crystal, space group, case, functional, remark, result
CdHg2S2Se, Cmc21, "(010) surface, 10.9 Å film", PBEsol+D3(BJ), -, electron affinity (EA) 4.5 eV
trigonal CdPb2Se3, P-3m1, "(10-10) surface plane, 7.3 Å thick layer", vdW-DF-C09, -, electron affinity (EA) 3.9 eV
Sc3Ti3Zn7, R3m, -, DFT (PBEsol), -, net magnetic moment μ 0.2 μB per atom
YCo4Sn2Ge4, I-42m, "(001) surface, 12.5 Å film", HSE06 hybrid DFT, -, DOS within ~0.2 eV of E_F 0.389 states/eV per atom
Sn2Sb3O10, C2/m, -, DFT-LDA, "doubtful: the average over energy may be far from the value at the Fermi level itself, and can even change the other way", DOS within ~0.4 eV of E_F 0.191 states/eV per atom
tetragonal bismuth oxyselenide, I4/mmm, "Si-on-Se substitution (Si_Se), 1 of 5 replaced", vdW-DF2, -, calculated energy of the lowest unoccupied state relative to the highest occupied state 0.000 eV
rhombohedral Mg2RhSr, R3m, -, PBEsol+DMFT, -, calculated bandgap energy 0.0 eV
cubic Au2GaZr, Fm-3m, "(110) surface plane, 9.3 Å thick layer", r2SCAN meta-GGA, -, E_surf 1.1 J/m^2
tetragonal Al5CoCu2Ni2, P4mm, -, DFT (PBEsol), -, K_0 157 GPa
monoclinic Bi2Rh3Se2, C2/m, "P-on-Se substitution (P_Se), 25% P-doped", HISS, doubtful: this method may have relaxed the cell to another structure than the given one, DOS within ~0.4 eV of E_F 0.249 states/eV per atom
PdAuAg4, C2/m, "(100) surface, 4.3 Å film", AM05, -, electron work function 4.1 eV
tetragonal Al4Cu5, I4/mmm, -, PET-MAD-S 1.6 (machine-learned potential), -, V/N 13 Å3/atom